Simulation summary

r²SCAN run on BaPtGa [P213] finished: plasma energy = 3.18 eV, root mean square (RMS) electron velocity on the Fermi surface = 4.23 ×10⁵ m/s, ρ·λ = 23.0 ×10⁻¹⁶ Ω m²
r²SCAN run on tetragonal CaRhSc [P4/nmm] finished: plasma energy = 2.66 eV, root mean square (RMS) electron velocity on the Fermi surface = 3.81 ×10⁵ m/s, ρ·λ = 28.2 ×10⁻¹⁶ Ω m², min. plasma freq. = 2.47 eV, highest plasma frequency ωp in any direction = 2.75 eV, figure of merit ρλ along the optimal transport axis = 28.0 ×10⁻¹⁶ Ω m²
r²SCAN run on tetragonal Au₂PbY₂ [P4₂/mnm] finished: plasma energy = 3.00 eV, root mean square (RMS) electron velocity on the Fermi surface = 5.28 ×10⁵ m/s, ρ·λ = 31.8 ×10⁻¹⁶ Ω m², min. plasma freq. = 2.69 eV, highest plasma frequency ωp in any direction = 3.55 eV, figure of merit ρλ along the optimal transport axis = 21.3 ×10⁻¹⁶ Ω m²
r²SCAN run on La2PdPt [P21/m] finished: plasma energy = 4.51 eV, root mean square (RMS) electron velocity on the Fermi surface = 5.31 ×10⁵ m/s, ρ·λ = 13.6 ×10⁻¹⁶ Ω m², min. plasma freq. = 3.96 eV, highest plasma frequency ωp in any direction = 5.15 eV, figure of merit ρλ along the optimal transport axis = 10.4 ×10⁻¹⁶ Ω m²
r²SCAN run on tetragonal Bi₂PdPt₇Sb₂ [I4/mmm] finished: plasma energy = 4.33 eV, root mean square (RMS) electron velocity on the Fermi surface = 5.09 ×10⁵ m/s, ρ·λ = 15.2 ×10⁻¹⁶ Ω m², min. plasma freq. = 2.56 eV, highest plasma frequency ωp in any direction = 4.98 eV, figure of merit ρλ along the optimal transport axis = 11.9 ×10⁻¹⁶ Ω m²
r2SCAN+rVV10 run on rhombohedral K₄S₈ThY₃ [R-3m] finished: plasma energy = 1.99 eV, root mean square (RMS) electron velocity on the Fermi surface = 3.64 ×10⁵ m/s, ρ·λ = 45.7 ×10⁻¹⁶ Ω m², min. plasma freq. = 1.71 eV, highest plasma frequency ωp in any direction = 2.12 eV, figure of merit ρλ along the optimal transport axis = 41.7 ×10⁻¹⁶ Ω m²
r²SCAN run on rhombohedral HfN₈Ta₃Ti₄ [R-3m] finished: plasma energy = 7.51 eV, root mean square (RMS) electron velocity on the Fermi surface = 7.33 ×10⁵ m/s, ρ·λ = 6.63 ×10⁻¹⁶ Ω m², min. plasma freq. = 7.46 eV, highest plasma frequency ωp in any direction = 7.61 eV, figure of merit ρλ along the optimal transport axis = 6.47 ×10⁻¹⁶ Ω m²
r²SCAN run on tetragonal Ir₄Nb₅Rh [P4/mmm] finished: plasma energy = 7.14 eV, root mean square (RMS) electron velocity on the Fermi surface = 6.35 ×10⁵ m/s, ρ·λ = 6.45 ×10⁻¹⁶ Ω m², min. plasma freq. = 6.37 eV, highest plasma frequency ωp in any direction = 7.49 eV, figure of merit ρλ along the optimal transport axis = 5.73 ×10⁻¹⁶ Ω m²
r2SCAN+rVV10 run on trigonal Ag₂CaCl₉Rb₃ [P-3m1] finished: plasma energy = 0.94 eV, root mean square (RMS) electron velocity on the Fermi surface = 1.85 ×10⁵ m/s, ρ·λ = 113 ×10⁻¹⁶ Ω m², min. plasma freq. = 0.60 eV, highest plasma frequency ωp in any direction = 1.08 eV, figure of merit ρλ along the optimal transport axis = 91.7 ×10⁻¹⁶ Ω m²
r²SCAN run on Ga2Sn3 [R-3c] finished: plasma energy = 6.36 eV, root mean square (RMS) electron velocity on the Fermi surface = 8.92 ×10⁵ m/s, ρ·λ = 11.7 ×10⁻¹⁶ Ω m², min. plasma freq. = 6.18 eV, highest plasma frequency ωp in any direction = 6.71 eV, figure of merit ρλ along the optimal transport axis = 11.0 ×10⁻¹⁶ Ω m²
r2SCAN+rVV10 run on Ag2TeSe [P1] finished: plasma energy = 2.01 eV, root mean square (RMS) electron velocity on the Fermi surface = 2.81 ×10⁵ m/s, ρ·λ = 36.0 ×10⁻¹⁶ Ω m², min. plasma freq. = 1.63 eV, highest plasma frequency ωp in any direction = 2.51 eV, figure of merit ρλ along the optimal transport axis = 25.3 ×10⁻¹⁶ Ω m²
r²SCAN run on monoclinic Ba₄Ca₃Sr₄ [C2/m] finished: plasma energy = 1.27 eV, root mean square (RMS) electron velocity on the Fermi surface = 2.19 ×10⁵ m/s, ρ·λ = 76.0 ×10⁻¹⁶ Ω m², min. plasma freq. = 0.97 eV, highest plasma frequency ωp in any direction = 1.50 eV, figure of merit ρλ along the optimal transport axis = 57.4 ×10⁻¹⁶ Ω m²
r²SCAN run on rhombohedral MoV₄ [R-3m] finished: plasma energy = 5.20 eV, root mean square (RMS) electron velocity on the Fermi surface = 3.42 ×10⁵ m/s, ρ·λ = 6.87 ×10⁻¹⁶ Ω m², min. plasma freq. = 4.69 eV, highest plasma frequency ωp in any direction = 5.44 eV, figure of merit ρλ along the optimal transport axis = 6.05 ×10⁻¹⁶ Ω m²
r²SCAN run on cubic CoGa₃Sc [Pm-3m] finished: plasma energy = 2.54 eV, root mean square (RMS) electron velocity on the Fermi surface = 3.17 ×10⁵ m/s, ρ·λ = 27.0 ×10⁻¹⁶ Ω m², spin polarization of the current = -29 %
r²SCAN run on cubic BiCaPd₄ [F-43m] finished: plasma energy = 3.66 eV, root mean square (RMS) electron velocity on the Fermi surface = 3.55 ×10⁵ m/s, ρ·λ = 14.2 ×10⁻¹⁶ Ω m²
r²SCAN run on hexagonal BIr₂Zn [P6₃/mmc] finished: plasma energy = 7.43 eV, root mean square (RMS) electron velocity on the Fermi surface = 8.72 ×10⁵ m/s, ρ·λ = 7.88 ×10⁻¹⁶ Ω m², min. plasma freq. = 7.12 eV, highest plasma frequency ωp in any direction = 8.01 eV, figure of merit ρλ along the optimal transport axis = 7.15 ×10⁻¹⁶ Ω m²
r²SCAN run on tetragonal Al₄Ba₂InZn₃ [P-4m2] finished: plasma energy = 4.65 eV, root mean square (RMS) electron velocity on the Fermi surface = 6.98 ×10⁵ m/s, ρ·λ = 16.9 ×10⁻¹⁶ Ω m², min. plasma freq. = 3.59 eV, highest plasma frequency ωp in any direction = 5.10 eV, figure of merit ρλ along the optimal transport axis = 14.0 ×10⁻¹⁶ Ω m²
r²SCAN run on YMn6Al6 [Imm2] finished: plasma energy = 1.76 eV, root mean square (RMS) electron velocity on the Fermi surface = 1.97 ×10⁵ m/s, ρ·λ = 35.2 ×10⁻¹⁶ Ω m², min. plasma freq. = 1.65 eV, highest plasma frequency ωp in any direction = 1.92 eV, figure of merit ρλ along the optimal transport axis = 29.4 ×10⁻¹⁶ Ω m²
r²SCAN run on tetragonal Ir₄NiRu₄ [I4/mmm] finished: plasma energy = 5.34 eV, root mean square (RMS) electron velocity on the Fermi surface = 4.45 ×10⁵ m/s, ρ·λ = 8.41 ×10⁻¹⁶ Ω m², min. plasma freq. = 4.94 eV, highest plasma frequency ωp in any direction = 6.08 eV, figure of merit ρλ along the optimal transport axis = 6.46 ×10⁻¹⁶ Ω m²
r2SCAN+U run on triclinic Br₈KPu₂ [P-1] finished: plasma energy = 0.19 eV, root mean square (RMS) electron velocity on the Fermi surface = 0.37 ×10⁵ m/s, ρ·λ = 571 ×10⁻¹⁶ Ω m², min. plasma freq. = 0.08 eV, highest plasma frequency ωp in any direction = 0.28 eV, figure of merit ρλ along the optimal transport axis = 281 ×10⁻¹⁶ Ω m²
r²SCAN run on ZnGa6Al2 [P-6m2] finished: plasma energy = 10.59 eV, root mean square (RMS) electron velocity on the Fermi surface = 13.9 ×10⁵ m/s, ρ·λ = 6.48 ×10⁻¹⁶ Ω m², min. plasma freq. = 10.56 eV, highest plasma frequency ωp in any direction = 10.66 eV, figure of merit ρλ along the optimal transport axis = 6.44 ×10⁻¹⁶ Ω m²
r²SCAN run on orthorhombic Au₃PtSr₄ [Pmm2] finished: plasma energy = 3.81 eV, root mean square (RMS) electron velocity on the Fermi surface = 5.83 ×10⁵ m/s, ρ·λ = 21.4 ×10⁻¹⁶ Ω m², min. plasma freq. = 2.86 eV, highest plasma frequency ωp in any direction = 4.72 eV, figure of merit ρλ along the optimal transport axis = 14.5 ×10⁻¹⁶ Ω m²
r²SCAN run on orthorhombic Au₃Nb₁₀RhTa₂ [Pmmm] finished: plasma energy = 2.63 eV, root mean square (RMS) electron velocity on the Fermi surface = 1.82 ×10⁵ m/s, ρ·λ = 15.1 ×10⁻¹⁶ Ω m², min. plasma freq. = 2.51 eV, highest plasma frequency ωp in any direction = 2.69 eV, figure of merit ρλ along the optimal transport axis = 14.4 ×10⁻¹⁶ Ω m²
r²SCAN run on orthorhombic CaMg₂Y₂ [Cmcm] finished: plasma energy = 2.19 eV, root mean square (RMS) electron velocity on the Fermi surface = 2.58 ×10⁵ m/s, ρ·λ = 29.8 ×10⁻¹⁶ Ω m², min. plasma freq. = 1.30 eV, highest plasma frequency ωp in any direction = 2.96 eV, figure of merit ρλ along the optimal transport axis = 18.5 ×10⁻¹⁶ Ω m²